La(CN2)Br [P21/m], at 300 K by r²SCAN => median free path (heat carriers) 19 nm, median speed (heat carriers) 2.4 km/s, median lifetime (heat carriers) 7.8 ps
SiP$_{2}$O$_{7}$ [P6$_{3}$/m, no. 176] by r²SCAN => electronic permittivity 2.51, ionic permittivity 3.27, refractive index 1.58, birefringence 0.001, reflectance below the gap 0.051, electronic polarisability 9.26 Å³ per formula unit
BaSrTa$_{2}$O$_{7}$ (barium strontium tantalum oxide) [Immm, no. 71] by r²SCAN => specific heat at 300 K 0.318 J/(g K)
AgSbS [Pnma] by r²SCAN + spin-orbit coupling (remark: The undoped crystal's own electrons and holes change the coefficient by 10 μV/K or more up to 10¹⁸ per cm³ at 300 K, up to 10¹⁹ at 600 K and up to 10²⁰ at 900 K, and the second set's often at heavier doping and lower temperature too. Those values, of which some even have their sign reversed, hang on the gap, and on giving electrons and holes the same relaxation time. r2SCAN usually makes a gap too narrow. HSE06 gives these bands a gap of 0.70 eV) => undoped conductivity over relaxation time (a, 300 K) 0.0045 ×10¹⁸ per Ω m s, undoped conductivity over relaxation time (a, 600 K) 0.19 ×10¹⁸ per Ω m s, undoped conductivity over relaxation time (a, 900 K) 0.96 ×10¹⁸ per Ω m s, undoped conductivity over relaxation time (b, 300 K) 0.032 ×10¹⁸ per Ω m s, undoped conductivity over relaxation time (b, 600 K) 0.93 ×10¹⁸ per Ω m s, undoped conductivity over relaxation time (b, 900 K) 3.6 ×10¹⁸ per Ω m s